Simulation summary

Calculations on cubic Ca3SnO(110) with a chalcopyrite CuAlTe2(110) overlayer with r2SCAN+rVV10 with HSE06 band edges yield a valence offset (film less substrate) of -1.79 eV and a conduction offset (film less substrate) of 0.0778 eV.

Calculations on Fm-3m PtIn2(110) on F-43m AlP(110) with r2SCAN+rVV10 with HSE06 band edges (remark: this method failed a lab check: a barrier's change between two metals on one substrate) yield an electron barrier of 0.840 eV and a hole barrier of 1.43 eV.

Calculations on P6/mmm ScB2(10-11) on P63/mmc AlTi4N3(0001) with r2SCAN+rVV10 yield a work of separation of 3.84 J/m², a shortest distance across of 2.17 Å and a contact potential of -1.08 eV.

With r2SCAN+rVV10 with HSE06 band edges, we obtain for half-Heusler LiAlGe(110) with a rock-salt NiO(100) overlayer a valence offset (film less substrate) of -2.08 eV and a conduction offset (film less substrate) of 2.22 eV.

With r2SCAN+rVV10, we obtain for Rh(001) on a polar orthorhombic hafnia-structured HfO2(100) substrate (remark: this method failed a lab check: a work of adhesion's change between two substrates) a work of separation of 1.88 J/m², a work of adhesion (at most twice the metal's surface energy) of 1.88 J/m² and a contact angle of 113 degrees.

With r2SCAN+rVV10 with HSE06 band edges, we obtain for the trigonal Ni2In3(01-11)/orthorhombic AlTaO4(010) interface (remark: this method failed a lab check: a barrier's change between two metals on one substrate) an electron barrier of 1.14 eV and a hole barrier of 3.85 eV.

With r2SCAN+rVV10, we obtain for fcc Al(100) on a tetragonal Ba3TiS5(001) substrate a shortest distance across of 2.34 Å and an interface dipole of 0.685 eV.

With r2SCAN+rVV10, we obtain for hexagonal Mg(0001) on a hcp Er(0001) substrate a work of separation of 1.92 J/m², a shortest distance across of 3.11 Å and a contact potential of 0.495 eV.

Calculations on a stack with a mixed oxide of strontium (50%) and technetium (50%) between amorphous SiO2 and amorphous HfO2 with r2SCAN (remark: a learned potential made the glass) yield a threshold shift of -0.829 V, an added thickness of 4.20 Å and an energy per cation from its crystalline oxide of -0.899 eV.

Calculations on hexagonal Mg(0001) on a TiSi2(010) [Cmcm] substrate with r2SCAN+rVV10 yield a shortest distance across of 2.64 Å and a contact potential of -1.39 eV.

Calculations on Fm-3m Pt(111) on Pnma Sr3SiO(100) with r2SCAN+rVV10 yield a shortest distance across of 2.31 Å and an interface dipole of 3.73 eV.

With r2SCAN+rVV10 with HSE06 band edges, we obtain for cubic Ge(100) with a hexagonal K3P(0001) overlayer a valence offset (film less substrate) of -0.804 eV and a conduction offset (film less substrate) of -0.602 eV.